Calculated properties

HSE gives Cs2ZnBr4 (Pnma) a theoretical min. direct gap of 5.16 eV and a theoretical electronic band gap Eg with SOC included of 5.04 eV.

r²SCAN+U+rVV10 predicts that CoMnO₄ (Pmc2₁, #26) has a G of 47 GPa and a tensile modulus of 117 GPa.

r²SCAN gives the (110) surface of suolunite (Ca₂Si₂O₅(OH)₂·H₂O) an ionisation energy of 5.3 eV.

r²SCAN gives a neutral Mn vacancy defect (VMn) in MnFe₃Al₄ (I4/mmm, #139) a net magnetic moment of the vacancy supercell relative to the pristine supercell of -3.43 μ_B.

r²SCAN predicts that the (001) surface of Zr₂ON₂ (C2/m, #12) has a surface energy per unit area of 1.5 J m-2.

HSE predicts that Sr₂(O₂)F₂ (C2/m, #12) has a theoretical band gap of 5.0 eV.

r²SCAN gives KAu₄Sn₆ (Fddd, #70) a ρ of 9.41 g cm⁻³, a decomposition energy ΔEd (compound minus competing phases) of -14 meV/atom, a cohesive energy of 3.31 eV atom⁻¹ and a density of states at the Fermi level of 0.29 per eV per atom.

r²SCAN predicts that the (100) surface of K₂Ti₄O₉ (C2/m, #12) has an ionisation energy of 4.4 eV.

r²SCAN+rVV10, against HSE06's band edges gives Cl in an interstitial position (Clᵢ) in Sb₂Te₃ (C2/m, #12) a donor level below the CBM of 0.42 eV, an acceptor ionization energy of 0.10 eV and a depth ΔE of the deepest defect level from the closer of Ec and Ev of 0.10 eV.

r²SCAN gives the (001) surface of BaBi₃ (C2/m, #12) a work function φ of 2.8 eV.

r²SCANh predicts that Zn₁₆Si₇CO₃₂ (Cm, #8) has a mean atomic volume of 12 A^3/atom.

the study of a defect (r²SCAN+rVV10, against HSE06's band edges) predicts that Al in an interstitial position (Alᵢ) in stannite Cu₂CdGeTe₄ has a mid-gap defect formation energy in the most favourable chemical-potential limit of 2.83 eV and an interstitial E_f at EF = Eg/2 (elemental chemical potential) of 1.62 eV.